Simulation summary

When rhombohedral Ru2Co2PtSi10 (No. 160) is calculated with r²SCAN, the calculated band-gap energy is 0.00 eV. We ran HSE on hexagonal La2Cl3Br3 (No. 174) and found that its calculated band-gap energy is 5.04 eV. When rhombohedral Li2TaNbO6 (No. 146) is calculated with HSE06@PBE, the calculated band-gap energy is 6.04 eV. We ran HSE06@PBE on hexagonal LuYO3 (No. 194) and found that its calculated band-gap energy is 4.81 eV. When AlGaB2As4 (P-42m) is calculated with WC, the calculated band-gap energy is 0.61 eV. When a two-dimensional (2D) nanosheet of NbMoSe4 is calculated with LDA, the calculated band-gap energy is 0.00 eV. We ran LDA on 2H-SiC (biaxial ε_∥ = +1%, (0001) plane) and found that its calculated band-gap energy is 2.30 eV. When unstrained SiC (2H, P63mc) is measured, the band gap is 3.3 eV (298 K, indirect, approximate). When tetragonal Cu2MnTiTe4 (No. 121) (pressurized to 4 GPa) is calculated with GGA-PBEsol, the calculated band-gap energy is 0.00 eV.